DFT results

PBEsol run on CaCoSi (space group P4/nmm) finished: cell volume per atom = 18 A^3/atom
r2SCAN run on AuCu5 (space group Cmmm) finished: cell volume per atom = 13 A^3/atom